a-In–Ga–Zn–O with cation ratio In:Ga:Zn = 1:4:1, O atom (bonded to 1 In, 2 Ga and 1 Zn; to 2 Ga and 1 Zn without the defect; 2.39 Å from the defect) at an O vacancy with one H 2.6 Å away (charge -1; as H on metal; the missing O was bonded to 1 In and 2 Ga; the metals nearest to the vacant site are Ga at 1.4 Å, In at 1.9 Å, Ga at 2.1 Å, Zn at 3.1 Å and Ga at 3.4 Å) by HSE06 on r2SCAN geometries (remark: such values missed their lab check; a learned potential made the glass; metals trap two of the electrons, and in HSE06 such forms are almost never as stable as charge +1) -> quadrupole coupling C_Q of ¹⁷O -4.09 MHz
OH⁻-mediated Si–Ge bond breaking with N(CH3)4⁺ participation in the SiGe model compound Si(GeH3)3-GeH3 in water, associative reaction path, 1 M etchant as a preformed complex, 3 added explicit waters by ωB97M-V/SMD//B3LYP-D4 (remark: this method missed its lab check; no saddle was found, so a constrained structure stands in for it) -> electronic energy of the second transition state relative to the separated reactants (Si-Ge breaks) -21.5 kJ/mol
bare anatase TiO2(101), ordered monolayer of the carboxylic acid C7H5F9O2 (R-COOH → RCOO* + H*, R = 1H,1H,2H,2H-perfluorohexyl, H* on a surface anion), 2.07 molecules per nm², 2 per cell by BEEF-vdW on rev-vdW-DF2 geometries (remark: this kind of calculation missed its lab check; such changes were mostly too negative) -> change in work function on coating (the step in the vacuum level, with no band bending) -0.40 eV
crystalline InGaZnO4 (R3m) containing 4.9×10²⁰ cm⁻³ of substitutional Ge on 4% of the Zn positions, Ga/Zn layer-separated ordering, supercell with neutral dopants, fixed undoped r2SCAN lattice, Wyckoff site symmetry 3m by DFT (r2SCAN) (remark: not checked against measurements) -> mean nearest-neighbor distance of Ge 1.800 Å, shortest nearest-neighbor distance of Ge 1.798 Å, longest nearest-neighbor distance of Ge 1.804 Å, displacement of Ge from the lattice site 0.02 Å, mean nearest-neighbor distance of the replaced atom in the undoped host 1.987 Å
HfO2 [Pca21, #29], Al_Hf-F_O pair, charge +1, spin 1/2, on the O site with 3 Hf at a mean 2.10 Å, about C1 symmetry, nucleus: Hf with 7 O at 2.01 to 2.30 Å, 2.3 Å from the atom with the most spin by hybrid DFT (HSE06) (remark: a lower, rearranged state exists; the electron may be partly the host's own) -> net spin on the atom (in its Voronoi cell) -0.007 electrons, net d spin on the atom (in its PAW sphere) -0.006 electrons
AlCTa2 [P63/mmc, #194], Zr diffusion by exchange with a vacancy, from substitutional Zr on the Al sublattice plus an Al vacancy, the most stable pair having Zr on an Ta site by RPBE on r2SCAN geometries (remark: the same calculation in r2SCAN missed its lab check) -> activation energy of diffusion at a fixed vacancy concentration 1.06 eV
corundum (Al2O3), Ga_Al-H_i pair, spin state with total moment 0 μB for defect charge +1 and 1 μB for defect charge 0, metastable form of the defect at charge 0 by DD-r2SCAN (remark: one charge is never the lowest (negative U); from an extrapolated curve; such barriers missed their lab check, and real ones can be far lower) -> classical capture barrier from the configuration-coordinate curves (electron capture at charge +1) 0.00 eV, Marcus capture barrier (electron capture at charge +1) 0.00 eV
amorphous In-Ga-Zn oxide (In:Ga:Zn = 1:2:1), O atom (bonded to 1 Ga and 2 Zn; 3.53 Å from the defect) at an O vacancy (charge +2; the missing O was bonded to 1 In, 1 Ga and 1 Zn; nearest metals Ga at 1.9 Å, Zn at 2.1 Å, In at 3.0 Å, In at 3.1 Å and In at 3.4 Å) by DFT (r2SCAN) (remark: such values missed their lab check; a learned potential made the glass; the structure isn't a minimum in HSE06; includes a lasting rearrangement of the glass) -> quadrupole coupling C_Q of ¹⁷O 5.41 MHz, field-gradient asymmetry η 0.57
cassiterite (O2Sn), Cu_Sn center, -1 charge state with 2 unpaired e⁻ by hybrid DFT (HSE06) -> on-site force constant of Cu (softest direction) 13.7 eV/Å², on-site force constant of Cu (intermediate direction) 13.9 eV/Å², on-site force constant of Cu (stiffest direction) 19.9 eV/Å²
antipolar orthorhombic (Pbca) Hf0.25Zr0.75O2 with Ca on 6.25% of the cation sites and compensating vacancies on 3.12% of the O sites, stress-free, one quasi-random Zr23Hf7Ca2O62 cell by r2SCAN+rVV10 (remark: not checked against measurements) -> energy relative to the polar Pca21 phase -16.6 meV per formula unit
Pca2₁ Hf0.75Zr0.25O2 with 6.25% Mg on cation sites, compensated by vacancies on 3.12% of O sites, relaxed lattice parameters and positions (zero stress), one Hf23Zr7Mg2O62 SQS, no configurational averaging by DFT-LDA -> mean static permittivity (at fixed strain) 21.9, static permittivity along the long axis a (at fixed strain) 19.2, static permittivity along b (at fixed strain) 22.9, static permittivity along the polar axis c (at fixed strain) 23.6
Ge(100)-(2×1), with one SH and one H on each dimer, and every SH on the same side of the row, etch step (*Ge)2(*GeH)Ge(SH) + HF(g) + H2O(g) → (*Ge)2(*GeH)GeF + H2O(g) + H2S(g) (HF replacing SH, with H2O as the proton's relay), at a site where one Ge atom starts bonded to S at 2.26, Ge at 2.45, Ge at 2.46, Ge at 2.50 Å, 1.28 nm² cell by transition-state theory on rev-vdW-DF2//r2SCAN+rVV10 (remark: r2SCAN+rVV10 missed its lab check on barriers; the products lie above the transition state) -> log10 of the rate constant of crossing the barrier in s⁻¹ (from the adsorbed state, 25 °C) -3.6, log10 of the rate constant of crossing the barrier in s⁻¹ (from the adsorbed state, 250 °C) 2.9, log10 of the rate constant of crossing the barrier in s⁻¹ (from the adsorbed state, 600 °C) 6.3
Pca2₁ Hf0.5Zr0.5O2 with 6.25% K on cation sites, compensated by vacancies on 4.69% of O sites, fully relaxed, one Hf15Zr15K2O61 special quasirandom structure (SQS), single-domain, x_1 along the long axis and x_3 along P, with P referenced to fluorite by DFT (PBEsol) (remark: not checked against measurements; a more distorted form of the stress-free polar phase is lower) -> elastic constant C44 75 GPa, elastic constant C55 74 GPa, elastic constant C66 98 GPa
OZn, Cu_Zn-In_Zn pair, charge +1, spin 1/2, about C1 symmetry, nucleus: Cu with 4 O at 1.91 to 2.14 Å, part of the defect and with the most spin by DD-PBE0 on HSE06 geometries (remark: not checked against measurements) -> quadrupole coupling eQVzz/h of ⁶³Cu 124 MHz
bare Ir(111), ordered monolayer of the alkyne C8H6 (R-C≡CH → RCC* + ½ H2, R = phenyl), 3.93 molecules per nm², 2 per cell by BEEF-vdW on rev-vdW-DF2 geometries (remark: not checked against measurements; a thicker slab probably binds a little more strongly) -> reaction energy per molecule (from the uncoated surface and the gas, negative if favourable) -1.56 eV
the aqueous cleavage of the Si-N bond of Si(NHSiH3)F2-NHSiH3 (a cluster model of silicon nitride) by water (helped by NH3), 3 further explicit waters, etchant at 1 mol/L, an alternative to the lowest path found, associative path by r2SCAN-D4/SMD//B3LYP-D4 (remark: this method missed its lab check; ωB97M-V's Si-N barriers are far below those from measured etch rates) -> Gibbs energy barrier at 25 °C (largest rise from the reactants or any minimum reached first) 34.5 kJ/mol